formula & space group & method & result \\
\hline
C$_{16}$H$_{14}$N$_{4}$O$_{6}$ & C2/c, No. 15 & HSE06 & calculated least direct gap 2.41 eV; calculated band gap with spin-orbit coupling 2.34 eV \\
C$_{4}$H$_{6}$N$_{4}$O$_{4}$ & P$\bar{1}$, No. 2 & HSE06 & calculated least direct gap 2.96 eV; calculated band gap with spin-orbit coupling 2.92 eV \\
C$_{11}$H$_{16}$N$_{3}$O$_{8}$P & P$\bar{1}$, No. 2 & HSE06 & calculated least direct gap 2.97 eV; calculated band gap with spin-orbit coupling 2.97 eV \\
Rb$_{2}$IrO$_{2}$F$_{4}$ & C2/m, No. 12 & HSE06 & calculated least direct gap 1.87 eV \\
C$_{4}$H$_{8}$CdF$_{4}$MoN$_{2}$O$_{4}$ & P3$_{2}$21, No. 154 & HSE06 & calculated least direct gap 4.44 eV; calculated band gap with spin-orbit coupling 4.42 eV \\
Li2TlCeBr6 & R3 & r2SCAN+U & calculated least direct gap 2.13 eV; calculated band gap with spin-orbit coupling 2.04 eV \\
LiTl$_{2}$MnI$_{6}$ & P$\bar{1}$, No. 2 & HSE06 & calculated least direct gap 0.19 eV \\
calcium arsenate & R$\bar{3}$m, No. 166 & HSE06 & calculated least direct gap 6.14 eV; calculated band gap with spin-orbit coupling 6.14 eV \\